DFT results

| crystal | space group | case | functional | remark | result |
|---|---|---|---|---|---|
| amorphous oxide with a metal composition of In:Ga:Zn = 3:2:1 | - | O atom (bonded to 3 In; 2.34 Å from the defect) at interstitial H (charge -1; as H on metal; nearest metals Ga at 1.7 Å, In at 2.1 Å, In at 2.1 Å, In at 2.9 Å and Ga at 3.2 Å) | HSE06 on r2SCAN geometries | such values missed their lab check; a learned potential made the glass; usually not the lowest form at this charge | quadrupole coupling C_Q of ¹⁷O 5.06 MHz |
| the reaction Ru(hfac)2(CO)2* + O* → Ru(hfac)2(CO)* + CO2* on Ru(0001) precovered with 5.0 O per nm² | - | 1.59 nm² cell, hfac: hexafluoroacetylacetonate | harmonic transition-state theory on r2SCAN+rVV10//rev-vdW-DF2 | the same calculation in rev-vdW-DF2 missed its lab check on clean surfaces' barriers; the barrier may be too high, as the path starts above the reactants' lowest state; a lower path, on which other bonds change too, may exist; may be too fast, as any rise to the separated fragments isn't counted | log10 of the forward rate constant in s⁻¹ (200 °C, per site at unit coverages) -9.4; log10 of the forward rate constant in s⁻¹ (300 °C, per site at unit coverages) -5.5; log10 of the forward rate constant in s⁻¹ (400 °C, per site at unit coverages) -2.8 |
| free-standing rs-GaN(100) (bulk space group Fm-3m, thickness of 8 cation layers) | - | 2×2 in-plane cell, uptake of 2 H2O per face per 36 Å² | PBEsol on r2SCAN+rVV10 geometries | the same calculation in r2SCAN+rVV10 missed its lab check; it may have no barrier to the lower form; only metastable | surface energy (mean of both faces, relative to the crystal and free H2O at 0 K) -1.26 J/m²; energy change from the bare film (per H2O taken up, negative if favorable) -2.563 eV |
| amorphous oxide with a metal composition of In:Ga:Zn = 2:3:1 | - | In atom (bonded to 5 O and 1 H; to 6 O without the defect; 2.14 Å from the defect) at an O vacancy holding two H (charge 0; as two H on metals; the missing O was bonded to 2 In and 2 Ga; nearest metals Ga at 2.2 Å, In at 2.3 Å, In at 2.4 Å, Ga at 2.5 Å and In at 3.4 Å) | HSE06 on r2SCAN geometries | such values missed their lab check, which had only other elements; a learned potential made the glass | quadrupole coupling C_Q of ¹¹⁵In 168 MHz |
| amorphous oxide with a metal composition of In:Ga:Zn = 1:3:2 | - | Zn atom (neighbours O at 1.95, 1.97, 1.98 and 2.13 Å; nearest metal Ga at 2.95 Å; 2.15 Å from the defect) at interstitial H (charge +1; as a hydroxyl; nearest metals Zn at 2.2 Å, Zn at 2.4 Å, In at 2.6 Å, Zn at 2.6 Å and Ga at 2.9 Å) | LAK on r2SCAN geometries | such values missed their lab check; a learned potential made the glass; the sign means little, as η is near 1 | quadrupole coupling C_Q of ⁶⁷Zn 19.9 MHz; field-gradient asymmetry η 0.94 |
| reaction AlH(Cp)* → AlH* + (Cp)* on Al-terminated D023-ZrAl3(110) | - | - | optB88-vdW//rev-vdW-DF2 | this method puts whole depositions too far uphill | reaction energy (each species adsorbed separately) 0.20 eV |
| otherwise H-covered AlN(0001) | - | reaction OH* + H* → O* + H2(g) (elimination from an adsorbed fragment; the group's H leaves with the other site's H, and its O atom bonds to that site) at two neighbouring top atoms (Al-OH and Al-H), H on three top atoms in four, 1.00 nm² cell | HSE06-D3(BJ)//r2SCAN+rVV10 | not checked against measurements; the initial surface has a lower form; the surface rearranged as it relaxed | reaction energy (to the separated products) 0.26 eV; reaction energy (to the adsorbed products, before desorption) 0.05 eV |
| GB diffusion of Ti in the Σ5 (310)[001] symmetric tilt GB of fcc Ir | - | - | DFT (r2SCAN) | this method missed its lab check | migration barrier of the pair of substitutional Ti and a vacancy on Ir sites (along [001]) 1.74 eV; migration barrier of the pair of substitutional Ti and a vacancy on Ir sites (along [1-30]) 2.08 eV; migration barrier of the Ti interstitial or interstitialcy (along [001]) 0.98 eV |
| Si(100)-(2×1) slab with one OH at the same end of every dimer in a row and one H at the opposite end | - | N atom (in a molecule with no bond to the surface; bonded to 3 C; one of 2 alike) of intact adsorbed 1,3-dimethylimidazol-2-ylidene, coverage = 0.85/nm2 | r2SCAN ΔSCF on r2SCAN+rVV10 geometries | not checked against measurements; the surface is metastable, as it has a lower form; at best metastable, as a reacted form is lower; less sure, as electrons probably drifted into a level that the hole pulls down | core-level N 1s binding-energy shift (relative to N bonded to 3 C in gaseous IMe) 0.23 eV; final-state (screening) part of the N 1s shift (relative to N bonded to 3 C in gaseous IMe) -1.28 eV |
| α-quartz SiO2(0001) with 9.7 geminal silanols per nm² | - | etch step (*O)SiCl3 + HCl(g) + H2O(g) → *OH + H2O(g) + SiCl4(g) (HCl breaking the last Si-O back bond, with H2O as the proton's relay; once the site has reacted with 1 HCl), 1.44 nm² cell | rev-vdW-DF2//r2SCAN+rVV10 | not checked against measurements; a proton is already shared or passed in the adsorbed state | co-adsorption energy of both molecules before reaction (negative if bound) -1.10 eV |
| sphalerite-type CdTe | - | molybdenum on the cadmium site, overall spin moment 2 μB when the defect charge is +2, 3 μB when it is +1 | DFT (r2SCAN) | this method missed its lab check | transition level above valence band (+2/+1) 0.37 eV; transition level below conduction band (+2/+1) 0.80 eV |
| gas-phase dissociation NbPhCl4⁻ → NbPhCl3⁻ + Cl | - | - | ωB97M-V//ωB97X-D3(BJ) | not checked against measurements | dissociation energy at 0 K 3.68 eV |
| TiSi | Pnma | (100) surface, FeB-type structure, axes b < c < a, 19.5 Å slab, relaxed in the 1×1 cell, cut between atomic planes 0.96 Å apart, with Ti outermost on both sides, for the Si atom 1.09 Å below the outermost atom | DFT (r2SCAN) | r2SCAN probably overstates the clean faces' magnetism | outward displacement from the bulk site -0.02 Å; lateral displacement from the bulk site 0.04 Å; Bader charge -1.42 e; shortest Si-Si distance 2.364 Å |
| the reaction Cu(hfac)(cod)(g) + 3/2 [Al(CH3)2Cl]2(g) + 10 H2(g) → CuAl(s) + 2 Al(CH3)3(g) + cod(g) + CH3CCH(g) + C2H4(g) + 3 HCl(g) + 2 H2O(g) + 6 HF(g) | - | cod: 1,5-cyclooctadiene, hfac: hexafluoroacetylacetonate | ωB97M-V with measured sublimation enthalpies and rev-vdW-DF2's formation energy of the solid | this method missed its lab check | reaction enthalpy at 298 K 2.74 eV |
| hydroxylated (-111) face of monoclinic-phase HfO2 bearing 2.3 terminal and 2.3 bridging OH groups per square nanometer | - | surface O atom (bonded to 3 Hf, and to Al of the adsorbate; 1.4 Å below the adsorbate-free surface's top heavy atom) beside intact adsorbed AlHMe2, coverage = 0.76/nm2 | r2SCAN+rVV10 | a bond of the surface opens | shortest bond length O-Hf 2.16 Å; longest bond length O-Hf 2.26 Å; bond length O-Al (to the adsorbate) 1.96 Å |
| gas-phase activation of HBr by Rh(acac)(CO) to give the oxidative-addition product RhH(acac)Br(CO) | - | acac: acetylacetonate | ωB97X-D3(BJ) | - | Hirshfeld charge on the Rh in the product 0.40 e |